Calculated properties

crystal	case	method	remark	result
a-InGaZnO (In:Ga:Zn = 1:2:1)	O atom (bonded to 1 In and 3 Ga; 3.33 Å from the defect) at interstitial H (charge -1; as a hydroxyl; nearest metals Ga at 2.5 Å, Ga at 2.6 Å, Ga at 2.6 Å, Ga at 2.6 Å and In at 2.6 Å)	HSE06 on r2SCAN geometries	such values missed their lab check; a learned potential made the glass; metals trap two of the electrons, and in HSE06 such forms are almost never as stable as charge +1	¹⁷O quadrupole coupling constant (C_Q) 3.88 MHz
clean (111) surface of platinum	one impact of a neutral 4 eV Xe atom, incident at 45° from the normal, on a line that passes 1.84 Å from Pt at the top and 1.91 Å from Pt at the top, slab at 0 K	r2SCAN molecular dynamics	one trajectory, not a mean	final kinetic energy E_k of the atoms left behind after a 527 fs simulation 0.53 eV; potential energy change at the end of the simulation (527 fs) 0.51 eV; total energy absorbed by the damping that represents the bulk at the final time of 527 fs 0.46 eV